| Formula | Space group | System | Theory | Remark | E_vac − E_CBM [eV] | observed |
|---|---|---|---|---|---|---|
| ordered AlSe₀.₅S₀.₅ | P6₃mc, no. 186 | 2D sheet, 1 ML | HSE | - | 3.7 | - |
| (010)-oriented Pb₂TiSnO₆ surface | Amm2, no. 38 | 8.0 Å thick film | GGA-PBE | - | 3.1 | - |
| SnSi5 | P3m1 | (11-20) surface, 8.0 Å film, hydrogen-capped | PW91 | - | 3.6 | - |
| (110)-oriented zincblende InSb surface | - | 6.9 Å thick film | DFT-LDA | - | 4.7 | electron affinity = 4.59 eV (single crystal, (110) face, photoelectric threshold minus gap) |
| (110)-oriented Sb₂AsS₂ surface | C2/m, no. 12 | 11.0 Å thick film | GGA-PBEsol | - | 4.8 | - |
| (110)-oriented CsKSe surface | F4̄3m, no. 216 | 11.3 Å thick film | AM05 | - | 1.4 | - |
| TeO₂ | - | (001)-oriented film, film thickness ~9 Å | GGA-PBEsol | - | 2.9 | - |
| (110)-oriented zincblende Sn₀.₅Ge₀.₅ surface | - | hydrogen-terminated film, 4.4 Å thick | optB88-vdW | - | 3.7 | - |
| (001)-oriented Na₄OBr₂ surface | I4/mmm, no. 139 | 14.5 Å thick film | GGA-PBE | - | 2.0 | - |
| NiGa₂S₄ | - | indium atom occupying a gallium lattice site in a sheet, site fraction 1/8 | GGA-PBE | not the ground state | 4.4 | - |
| (110)-oriented B3 AlP surface | - | 3.9 Å thick film | r²SCAN | - | 3.6 | - |
| ordered Sn₀.₅Ge₀.₅Se₂ | - | indium atom occupying a germanium lattice site in a sheet, dopant: In, 25% | HSEsol | doubtful: the k-mesh, or the interpolation on it, may be too coarse | 6.2 | - |
| AgTaO3 | R-3c | (11-20) surface, 5.5 Å film | PBE0@PBE | - | 2.6 | - |
| Ge2SSe | Pmc21 | sheet, 2 layers | r2SCAN+rVV10 | doubtful | 3.4 | - |
| BiSb5Se3Te6 | Cm | sheet, 2 layers | GGA-PBE | doubtful | 4.5 | - |
| (112̄0)-oriented rhombohedral GeTe surface | - | 16.9 Å thick film | r²SCAN | - | 4.1 | GeTe (R3m): electron affinity = 4.2 eV (2e+20 carriers per cm³, from Al-Al2O3-GeTe junction, tunnelling) |
| Ge2Si | Imma | (100) surface, 5.9 Å film, hydrogen-capped | revPBE | - | 3.0 | - |
| (001)-oriented B1 CsCl surface | - | 10.3 Å thick film | GGA-PBE | - | 1.2 | - |
| Janus SnSSe | P3m1 | sheet, 3 layers | HSE06@PBE | doubtful | 4.8 | - |
| cadmoselite (CdSe) | - | (101̄0) facet, 11.4 Å thick film | MS2 | - | 4.4 | CdSe (hexagonal, P63mc): electron affinity = 4.95 eV |
| (010)-oriented GeSiN₂O surface | Cc, no. 9 | 11.3 Å thick film | GGA-PBE | - | 4.1 | - |
| (100)-oriented ordered SrZr₀.₅Ti₀.₅O₃ surface | I4/m, no. 87 | 8.4 Å thick film | GGA-PBEsol | - | 3.1 | - |
| PdSeO₃ | P2₁/m, no. 11 | 2D sheet, number of layers: 2 | DFT-LDA | - | 4.5 | - |
| AlB3N2P2 | Cm | (010) surface, 4.6 Å film | r²SCAN | - | 4.8 | - |